Calculated properties

hcp Au(11-20) surface, film thickness 5.7 Å | r2SCAN | mean nearest-neighbour distance 2.691 Å | slab thickness between the outermost nuclei 3.922 Å | min. internuclear distance 2.691 Å
Al5CoRu4(101) surface (No. 123), film thickness 11.6 Å | r2SCAN | mean nearest-neighbour distance 2.496 Å | slab thickness between the outermost nuclei 10.79 Å | min. internuclear distance 2.390 Å
Nb4Ru5Co (C2/m), (010) surface, 8.4 Å film | r2SCAN | mean nearest-neighbour distance 2.557 Å | slab thickness between the outermost nuclei 6.533 Å | min. internuclear distance 2.499 Å
AgRuZrSc(110) surface (No. 99), film thickness 9.0 Å | r2SCAN | mean nearest-neighbour distance 2.733 Å | slab thickness between the outermost nuclei 7.001 Å | min. internuclear distance 2.561 Å